crystal & symmetry & case & method & remark & result \\
\hline
the sublimation 1/2 Ti2(thd)2(OiPr)6(s) → TiC20H40O5(g) & - & molecular crystal, space group P-1, 1 formula unit per primitive cell, hypothetical packing copied from the Hf analogue, an ordered model of a disordered crystal & rev-vdW-DF2 & this method missed its lab check on differences between like compounds; this functional's sublimation energies depend on the pseudopotentials & static sublimation energy (no vibrations) 166.8 kJ/mol; sublimation enthalpy at 298 K 162.9 kJ/mol \\
Si(001)-2×1 with adsorbed H on all spectator sites & - & band of the symmetric Ge-H stretch of GeH3 bonded to Ge (one mode per cell) at the reacting site after the step Ge2H6(g) → Ge2H5* + H* (at the two atoms of one dimer (bare Ge and bare Ge)), 2.4 nm² supercell & rev-vdW-DF2 & the product may have lower forms & mean length of the stretching bonds 1.542 Å \\
MoBr$_4$ on CO-precovered Mo(110) (10.7 CO/nm²) & - & 1.12 nm² surface supercell & optB88-vdW//rev-vdW-DF2 & the same calculation in rev-vdW-DF2 missed its lab check on clean surfaces; it may split as it lands; a ligand has nearly left the adsorbed molecule & adsorption energy (negative if bound) -1.80 eV \\
HfZrO4 & Pc & Al on Zr's site next to W on Hf's site, polar orthorhombic phase, Hf and Zr in alternate (001) planes, charge 0, spin 1/2, about C1 symmetry, nucleus: O with 1 W at 1.91 Å, 1 Hf at 2.23 Å and 1 Zr at 2.23 Å, 1.91 Å from the atom with the most spin & r²SCAN on HSE06 geometries & in a test radical the isotropic part was over 25% off the all-electron value & isotropic ¹⁷O hyperfine coupling a -1.85 MHz; axial ¹⁷O hyperfine coupling b (A∥ = a + 2b) -5.61 MHz \\
amorphous In-Ga-O with In:Ga = 1:2 & - & O atom (bonded to 1 In and 2 Ga; 2.40 Å from the defect) at an O vacancy (charge +2; the missing O was bonded to 1 In and 2 Ga; nearest metals Ga at 2.0 Å, Ga at 2.1 Å, In at 2.2 Å, Ga at 3.3 Å and Ga at 3.5 Å) & r2SCAN & such values missed their lab check; a learned potential made the glass & quadrupole coupling C_Q of ¹⁷O 6.16 MHz; field-gradient asymmetry η 0.35 \\
Ru(0001)-(2×2) with 0.25 ML of O in hcp sites & - & C atom (in a molecule with no bond to the surface; bonded to 3 H and O) of intact adsorbed SiMe3(OMe), θ = 0.99 nm⁻² & PBEsol ΔSCF on r²SCAN+rVV10 geometries & its lab check passed, but had no case like this & core-level C 1s binding energy (from the Fermi level, calibrated to one measured line) 285.95 eV \\
hydroxyl-covered monoclinic ZrO$_2$(001) with a bridging OH density of 7.5 × 10¹⁴ cm⁻² & - & C atom (in C6H17HfN2O; bonded to 2 H, N and C; one of 2 alike) of the adsorbed product of the step O-Hf(NEtMe)3* + H2O → O-Hf(NEtMe)2(OH)* + HNEtMe (earlier: Hf(NEtMe)4 binds at O-H and loses NEtMe as HNEtMe), θ = 0.93 nm⁻² & r²SCAN on r²SCAN+rVV10 geometries & the product may have lower forms & Bader charge of C (ground state) 0.42 e; Bader charge of C (with the core hole, counting its charge) -0.71 e; adsorbate's gain of Bader electrons with the core hole (which overstates the charge transfer) 0.12; range of the initial-state C 1s shifts over the like atoms (highest less lowest) 0.24 eV \\
AlH3(N(CH3)3) adsorbed on Al-terminated Al3Ti(110) precovered with 15.0 F per nm² & - & 1.4 nm² surface supercell & optB88-vdW//rev-vdW-DF2 & the same calculation in rev-vdW-DF2 missed its lab check on clean surfaces; the surface itself rearranges; the layer rearranges into a lower form than its reference; an adsorbed state may be short-lived; it may split as it lands; may include a further rebuilding of the surface & adsorption energy (negative if bound) -1.07 eV \\